Computed values

When triclinic C36H16N4O2 (No. 2) is calculated with r2SCAN+rVV10, the elastic constant (C24) is 4.5 GPa, the elastic constant (C25) is 0.9 GPa, the elastic constant (C26) is 2.1 GPa, the elastic constant (C34) is 0.8 GPa, the elastic constant (C35) is -3.8 GPa and the elastic constant (C36) is 3.3 GPa.